First-principles data

[rev-vdW-DF2] fully passivated Si(100)-2×1 with one NH2 on each dimer atom along one side of the row and one H on each along the other, band of the Si-N stretch of NH2 bonded to Si (mixed with the motion of the slab's own bonds; one mode per cell) at the reacting site after the step N-H* + MoO2Cl2 → N-MoO2Cl* + HCl, cell covering 1.2 square nanometres (remark: the product may have lower forms): average length of the bonds undergoing the stretching vibration = 1.776 Å
[DFT-PBEsol] hydroxylated (101) face of α-cristobalite SiO2 with 4.9 OH nm⁻² present as single silanols, band of the Hf-N stretch of N bonded to two C and Hf (mixed with the rock of CH3 bonded to N; one mode per cell) at the reacting site after the step O-Hf(C5H5)(NMe2)2* → O-HfH(C5H5)(NMe2)* + MeN=CH2 (earlier: HfCp(NMe2)3 binds at O-H and loses NMe2 as HNMe2), cell covering 1.6 square nanometres (remark: the product may have lower forms): average length of the bonds undergoing the stretching vibration = 2.000 Å